RPBE on rescaled rev-vdW-DF2 geometries gives the Rh_Co defect 3.0 Å beneath the Co/Si-terminated (100) surface of CoSi (remark: the same calculation in rev-vdW-DF2 missed its lab check on pure metals) a segregation energy (from the like site 4.3 Å deep, negative if this site is favored) of -0.06 eV.
rev-vdW-DF2 gives Ru(EtCp)2 adsorbed on Al-terminated RuAl(100) precovered with 13.6 H per nm² (slab area 1.61 × 10⁻¹⁴ cm² per cell) a shortest bond from adsorbate C to surface Al of 2.45 Å, a longest C-C bond length within the adsorbate of 1.53 Å and a longest Ru-C bond length within the adsorbate of 2.21 Å.
harmonic transition-state theory on rev-vdW-DF2 predicts that the surface reaction SiI2(a) → SiI(a) + I(a) on the Si termination of NbSi2(10-12) in the presence of 15.6 preadsorbed Si atoms per nm² (slab area 1.53 × 10⁻¹⁴ cm² per cell) (remark: this method missed its lab check on clean surfaces' barriers; the surface itself rearranges; the layer rearranges into a lower form than its reference; an adsorbed state may be short-lived; the layer has a lower arrangement that the search missed; the layer is metastable) has a log10 of the forward rate constant in s⁻¹ (200 °C) of 11.8, a log10 of the forward rate constant in s⁻¹ (300 °C) of 11.9, a log10 of the forward rate constant in s⁻¹ (400 °C) of 12.1 and a log10 of the backward rate constant in s⁻¹ (300 °C, per site at unit coverages) of 7.9.
DFT (r2SCAN) gives a Ga atom (bonded to 5 O; 3.38 Å from the defect) at an O vacancy holding one H (charge -1; as H on metal; the missing O was bonded to 2 In, 1 Ga and 1 Zn; nearest metals Ga at 2.1 Å, In at 2.2 Å, Zn at 2.2 Å, In at 2.4 Å and Zn at 3.2 Å) in amorphous multicomponent oxide with In, Ga and Zn cations in a mole ratio of 1:3:2 (remark: such values missed their lab check; a learned potential made the glass; it may ionize in a larger cell; metals trap two of the electrons, and in HSE06 such forms are almost never as stable as charge +1) a quadrupole coupling C_Q of ⁷¹Ga of 12.7 MHz and a field-gradient asymmetry η of 0.14.
hybrid DFT (HSE06) predicts that Be_Ga in beta-Ga2O3 (C2/m) (charge 0, spin 1/2, on the Ga site with 4 O at a mean 1.84 Å, about Cs symmetry, nucleus: O with 1 Be at 1.60 Å and 2 Ga at 1.83 to 1.94 Å, 2.69 Å from the atom with the most spin, mean of 2 alike) has a net p spin on the atom (in its PAW sphere) of 0.019 electrons.
ωB97M-V/SMD//B3LYP-D4 gives the H3PO4-assisted Si(OH)3-NHSiF3 + H2O reaction (aqueous Si–N cleavage, silicon nitride cluster model) (3 additional explicit waters, etchant concentration 1 mol/L, associative mechanism, alternative to the lowest-energy path located) (remark: this method missed its lab check; ωB97M-V's Si-N barriers are far below those from measured etch rates) a Gibbs energy barrier at 25 °C (largest rise from the reactants or any minimum reached first) of 80.9 kJ/mol.
DFT (PBEsol) predicts that the band of the Hf-Cl stretch of Cl bonded to Hf (2 modes per cell) at the reacting site after the step O-HfCl3* + tBuOH → O-HfCl2(OtBu)* + HCl (earlier: HfCl4 binds at O-H and loses Cl as HCl) on α-cristobalite SiO2(101) with 4.9 single silanols per nm² (1.6 nm² cell) (remark: not checked against measurements; the product may have lower forms; less sure, as it couples to atoms that were held; rough, from few k-points) has an infrared intensity (per cell, summed over both in-plane directions) of 37 km/mol.
DD-PBE0 on HSE06 geometries predicts that a H_i-B_Si pair in zircon-type HfSiO4 (charge +1, spin 1/2, about C1 symmetry, nucleus: Hf with 8 O at 2.05 to 2.33 Å, 2.33 Å from the atom with the most spin) (remark: the isotropic part lacks core polarization) has an isotropic ¹⁷⁷Hf hyperfine coupling a of -9.94 MHz and an axial ¹⁷⁷Hf hyperfine coupling b (A∥ = a + 2b) of -0.68 MHz.